Calculated properties

With DFT-r2SCAN, we obtain for triclinic Cu₃O₃F (P1̄) an EFG Vzz (F) of -9.33 ×10²¹ V/m² and a (Vxx − Vyy)/Vzz at the F site of 0.65. Calculations on monoclinic K₂UPuS₄ (P2/m) with r2SCAN+rVV10 yield an average Bader charge of K of 0.80 e, an average Bader charge of U of 1.97 e, an average Bader charge of Pu of 1.76 e and an average Bader charge of S of -1.33 e.